r²SCAN run on 4H-SiC (P63mc) with a substitutional O concentration of 1.3×10²¹/cm³ (2.78% of Si lattice sites), periodic array of neutral dopants, site beside 4 C (hexagonal), at the undoped r2SCAN lattice, third-lowest competing form, site symmetry 3m (remark: not checked against measurements) finished: energy relative to the preferred form with site symmetry m = 0.40 eV, mean nearest-neighbor distance of O = 2.002 Å, shortest nearest-neighbor distance of O = 1.510 Å, longest nearest-neighbor distance of O = 2.166 Å, displacement of O from the lattice site = 0.34 Å